Q: What does r2SCAN+U give for SrMgMn2O6 [Pmn21, orthorhombic]?
A: The maximum on-site magnetic moment is 2.60 μB, the magnetic polarization J is 0.00 T and the energy of the lowest non-ferromagnetic order relative to the ferromagnetic state is -3.6 meV per magnetic atom.

Q: What does GGA-PBE give for GdPd4Tl3 [Im-3m]?
A: The maximum on-site magnetic moment is 6.93 μB, the magnetic polarization J is 0.51 T, the magnitude of the spin polarisation of the Fermi-level density of states is 5 % and the energy of the lowest non-ferromagnetic order relative to the ferromagnetic state is 0.0 meV per magnetic atom.

Q: What does r²SCAN give for Cs7Co2Cl6F5 [P4/mmm, tetragonal]?
A: The maximum on-site magnetic moment is 2.59 μB, the magnetic polarization J is 0.00 T and the energy of the lowest non-ferromagnetic order relative to the ferromagnetic state is -42.8 meV per magnetic atom.

Q: What does r2SCAN+rVV10 give for K2TaBr6 [P21/c, monoclinic]?
A: The maximum on-site magnetic moment is 0.61 μB, the magnetic polarization J is 0.04 T and the energy of the lowest non-ferromagnetic order relative to the ferromagnetic state is 3 meV per magnetic atom.

Q: What does r2SCAN+U give for Ba2La2NiTe2O12 [R-3, rhombohedral]?
A: The maximum on-site magnetic moment is 1.71 μB, the magnetic polarization J is 0.00 T and the energy of the lowest non-ferromagnetic order relative to the ferromagnetic state is -7 meV per magnetic atom.

Q: What does r2SCAN+rVV10 give for Mn2FeCl7 [P-1, triclinic] (remark: the magnetic order is undecided)?
A: The maximum on-site magnetic moment is 4.27 μB, the magnetic polarization J is 0.00 T and the energy of the lowest non-ferromagnetic order relative to the ferromagnetic state is -151 meV per magnetic atom.

Task: estimate the r²SCAN result for TiFeBN [Cmcm, orthorhombic].
Answer: maximum on-site magnetic moment 1.71 μB, magnetic polarization J 0.55 T, magnitude of the spin polarisation of the Fermi-level density of states 22 % and energy of the lowest non-ferromagnetic order relative to the ferromagnetic state 19 meV per magnetic atom

Q: What does r²SCAN give for CaCoAs [Pnma, orthorhombic]?
A: The maximum on-site magnetic moment is 1.95 μB, the magnetic polarization J is 0.40 T, the magnitude of the spin polarisation of the Fermi-level density of states is 60 % and the energy of the lowest non-ferromagnetic order relative to the ferromagnetic state is 8.3 meV per magnetic atom.

Task: estimate the r²SCAN result for La2CuGaO6 [P21/c, monoclinic].
Answer: maximum on-site magnetic moment 0.99 μB, magnetic polarization J 0.00 T and energy of the lowest non-ferromagnetic order relative to the ferromagnetic state -43 meV per magnetic atom

Q: What does r2SCAN+U give for RbPdCrF6 [Imma, orthorhombic]?
A: The maximum on-site magnetic moment is 2.37 μB, the magnetic polarization J is 0.08 T and the energy of the lowest non-ferromagnetic order relative to the ferromagnetic state is -33 meV per magnetic atom.

Q: What does r²SCAN give for LiRuO3 [R32]?
A: The maximum on-site magnetic moment is 1.23 μB, the magnetic polarization J is 0.00 T and the energy of the lowest non-ferromagnetic order relative to the ferromagnetic state is -272 meV per magnetic atom.

Q: What does r2SCAN+rVV10 give for RbFeBeAs2 [Pmmn, orthorhombic]?
A: The maximum on-site magnetic moment is 2.87 μB, the magnetic polarization J is 0.00 T, the magnitude of the spin polarisation of the Fermi-level density of states is 0.0 % and the energy of the lowest non-ferromagnetic order relative to the ferromagnetic state is -196 meV per magnetic atom.